- Co(0001) (clean surface), surface Co atom (bonded to 9 Co, and to W of the adsorbate; 0.1 Å below the adsorbate-free surface's top heavy atom) beside reacted WOCl4 (split into Cl3OW (on Co) and Cl (on Co)), 1.19 nm⁻² coverage: r²SCAN on r²SCAN+rVV10 geometries (remark: other products may be lower) Bader charge of Co (ground state) -0.26 e, Bader charge of Co (with the core hole, counting its charge) -0.31 e, local spin moment of Co (ground state) 1.46 μB, local spin moment of Co (with the core hole) 0.34 μB